With MGGAC, we obtain for LaYAl2 (I4/mmm) a D(E) averaged from about 0.4 eV below to about 0.4 eV above EF of 0.319 states/eV per atom.
Calculations on Al_Co in BiCoLa3 (#166) (1 of 7 replaced) with r2SCAN+rVV10 yield a D(E) averaged from about 0.4 eV below to about 0.4 eV above EF of 0.836 states/eV per atom.
Calculations on Mn_Ti in Zn3Ti3N (#227) (1 of 12 replaced) with DFT (r2SCAN) yield a D(E) averaged from about 0.4 eV below to about 0.4 eV above EF of 0.562 states/eV per atom, a spin polarization near the Fermi level of 0.60 %, a total magnetic moment per cell of 1.174 μ_B and a largest on-site spin moment of 3.168 μ_B.
Calculations on TaRu2 (Fd-3m) with vdW-DF-C09 yield a D(E) averaged from about 0.4 eV below to about 0.4 eV above EF of 1.141 states/eV per atom.
With HSE12s, we obtain for Ge_As (next to 2 As and 8 V) in V5As3 (#15) (1 of 12 replaced) (remark: doubtful: the average over energy may be far from the value at the Fermi level itself, and can even change the other way) a D(E) averaged from about 0.4 eV below to about 0.4 eV above EF of 0.399 states/eV per atom.
Calculations on Sn_Nb (next to 7 Mo and 1 Nb) in Mo7Nb9 (#221) (1 of 18 replaced) with hybrid DFT (HSE06) yield a D(E) averaged from about 0.4 eV below to about 0.4 eV above EF of 0.634 states/eV per atom.
Calculations on Vac_N^{0} (site 1 of 3) in Zr4N3 (#160) (28-atom supercell) with DFT (r2SCAN) yield a D(E) averaged from about 0.4 eV below to about 0.4 eV above EF of 0.482 states/eV per atom.
With HISS, we obtain for Ti_Mo^{0} (site 1 of 3) in Mo3TiZr2N6 (#149) (36-atom supercell) a D(E) averaged from about 0.4 eV below to about 0.4 eV above EF of 0.224 states/eV per atom.